Simulation summary

Crystal, Symmetry, Case, Functional, Remark, Lowest optical phonon at the zone centre (negative if imaginary) [cm⁻¹]
CuAu-type BiNa, -, -, GGA-PBEsol, -, 103.8
hexagonal Au2Th, P6/mmm, pressurized to 6 GPa, GGA-PBEsol, -, 71.25
trigonal ordered Cd0.25Zn0.75Se0.25Te0.75, P3m1, -, Stillinger-Weber (force field), -, 40.76
cubic AlFe2V, Fm-3m, -, r²SCAN, -, 256.5
Ga4As3Bi, Pmm2, -, GFN1-xTB (tight binding), -, 17.97
hexagonal BN, P-6m2, -, rVV10, -, 50.33
rhombohedral ordered In0.5Al0.5P0.5As0.5, R3m, +3% biaxial strain parallel to (0001), optB88-vdW, -, 70.31
L12 Rh3Hf, -, "ε_biax = -3.6% in the (001) plane, all other strains zero", rev-vdW-DF2, -, 146.4
ordered AlTe0.5Se0.5, -, 2D sheet, GGA-PBEsol, -, 50.92
HfO2, P42/mnm, on the lattice of VO2, PET-OMat-S (machine-learned potential), doubtful: it relaxed to a cell whose proportions differ from the given one's by over 8%, -239.7
monoclinic ordered InP0.25As0.5Sb0.25, Cm, -, PET-MAD-S 1.6+D3(BJ) (machine-learned potential), -, 40.22
monoclinic SnSi4CGe4, Cm, -, PET-MAD-S 1.6 (machine-learned potential), -, 74.58